Pd₅MnAl₄ (space group No. 123) by DFT (PBEsol) (remark: not the ground state) -> formation energy -0.7 eV/atom
NiY₅S₄ (space group No. 87) by vdW-DF3-opt2 -> volume 21 Å³/atom
VTiZrN₃ (space group No. 164), P-3m1 order with 33% unlike pairs by DFT (PBEsol) -> formation energy -1.6 eV/atom
body-centered cubic V, +1% biaxial strain in the (111) plane by r2SCAN meta-GGA -> lattice constant a 2.984 Å, density 6.372 g/cm³, mean distance to the nearest neighbour 2.533 Å, shortest distance from V to its first shell of neighbours 2.533 Å, longest distance from V to its first shell of neighbours 2.601 Å, strain normal to the (111) plane -1.974 % [observed: unstrained V (Im-3m): density = 6100 kg/m³ (at STP); unstrained V (bcc, Im-3m): a = 3.04 Å (298 K)]
In₃Ag₈ (space group No. 12), +2.4% shear strain between [100] and [010] by DFT-LDA -> density of states within about 0.4 eV of the Fermi level 0.279 states/eV per atom
orthorhombic Ni₂Si, -2.25% biaxial strain in the (100) plane by HSE06 hybrid DFT -> density of states within about 0.4 eV of the Fermi level 0.235 states/eV per atom, energy relative to the unstrained cell 6.467 meV/atom, mean in-plane stress, positive in tension -2.552 GPa
TaLu₂YO₇ (space group No. 63) by MACE-MPA-0 (machine-learned potential) -> volume 13 Å³/atom
Cu₂AgNi (space group No. 10) by SevenNet-0 (machine-learned potential) -> shear modulus (Hill average) 34.19 GPa, Young's modulus (Hill average) 94.36 GPa, Poisson's ratio (Hill average) 0.380, longitudinal speed of sound in a polycrystal 4.378 km/s, transverse speed of sound in a polycrystal 1.925 km/s, elastic Debye temperature 273.7 K
AgZrSi₂ (space group No. 129) by DFT (PBEsol) (remark: without LO-TO splitting) -> highest zone-center phonon 322 cm-1
Sc₃LaO₆ (space group No. 44), -0.5% biaxial strain in the (010) plane by DFT (PBEsol) -> hole mass (harmonic mean over directions) 1.048 m_e, energy relative to the unstrained cell 0.730 meV/atom, mean in-plane stress, positive in tension -1.676 GPa
TaMo₄N₄ (space group No. 87) by r2SCAN meta-GGA -> density of states within about 0.2 eV of the Fermi level 0.287 states/eV per atom
MnLaGe (space group No. 129) by WC -> magnetic moment 0.6 μB/atom